{"compound": "YbSbO4", "space_group": "Cmmm", "method": "the free ion's multiplets", "free-ion μ_eff of the f ion at 300 K [μB]": 4.5}